crystal & case & method & remark & result \\
\hline
N dangling bond bonded to two Ga and one Al, close to the interface of Si3N4 on polar Al0.25Ga0.75N faces & 1.1 Å into the Al0.25Ga0.75N from interface 2, the N face, (000-1), of Al0.25Ga0.75N against Si3N4 & TASK & one site in one model; the same calculation in HSE06 failed its lab check on Si and SiC & ε(0/-1) − E_VBM, Al0.25Ga0.75N 0.98 eV \\
interstitial H near the interface of Al2O3 on Al0.25Ga0.75N(0001) & 5.0 Å into the amorphous Al2O3 from interface 1, the Ga face, (0001), of Al0.25Ga0.75N against Al2O3, bonded to 1 O at charge +1, bonded to 2 Al at charge -1 & hybrid DFT (HSE06) & one site in one model; one charge is only metastable; the H stays a proton, with its electrons on the stack's own atoms; this method missed its lab check & ε(+1/0) − E_VBM, Al0.25Ga0.75N 4.72 eV; E_CBM(Al0.25Ga0.75N) − ε(+1/0) -1.00 eV; (+1/0) charge transition level above the VBM of amorphous Al2O3 5.34 eV; Ec − E(+1/0), amorphous Al2O3 0.10 eV \\